First-principles data

## CuZn2P2O8 in P-1, mercury at the zinc position (Hg_Zn), 1 out of 4
PBEsol results
theoretical largest spacing between adjacent energy levels near the Fermi level: 1.213 eV
theoretical HOMO-LUMO energy gap ΔEHL: 0.615 eV

## CdPbO3 in R-3, phosphorus at the oxygen position (P_O), 1 out of 18
r²SCAN+rVV10 results
theoretical HOMO-LUMO energy gap ΔEHL: 0.000 eV